We ran HSE on Na4SiGeO6 (Cm) (1 + 1 superlattice) and found that its volume per atom is 13.4 Å³/atom.
We ran r²SCAN on CoNiInBi (Pmn21) and found that its lattice parameter a is 3.977 Å, its length of lattice vector b is 5.163 Å, its c is 6.973 Å, its volumetric mass density is 10.24 g cm⁻³, its ⟨dNN⟩ is 2.578 Å and its mean bond length at the Bi site for 6-fold coordination is 2.657 Å.
When orthorhombic CaGeNiPdSi (Pma2) (superlattice period 2 + 2) is calculated with HISS, the volume per atom is 16.7 Å³/atom.
We ran PET-OMat-S (machine-learned potential) on monoclinic Ba2MoO8W (P2/c) (superlattice period 2 + 2) and found that its incompressibility is 54 GPa.
When rhombohedral N2Sc3Y3Zn2 (R-3m) (superlattice period 2 + 2) is calculated with r²SCAN, the volumetric mass density is 4.838 g cm⁻³, the ⟨dNN⟩ is 2.448 Å, the lattice parameter a is 6.479 Å, the c is 31.74 Å, the mean bond length at the Sc site for 2-fold coordination is 2.223 Å and the mean bond length at the Y site for 2-fold coordination is 2.363 Å.
We ran GGA-PBEsol on trigonal AsCs2PZn2 (P-3m1) (superlattice period 2 + 2) (remark: doubtful: the gap is so narrow that the bands may be inverted) and found that its conduction-band effective mass is 0.33 m₀.
When tetragonal CoIr4Ni2Pt (P-4m2) (superlattice period 1 + 1) is calculated with HSE, the calculated energy band gap is 0.00 eV.
When monoclinic AgBaGaLi (P21/m) (superlattice period 2 + 2) is calculated with WC (remark: doubtful: it includes the strain energy of another functional's geometry), the E_f is -0.28 eV atom⁻¹.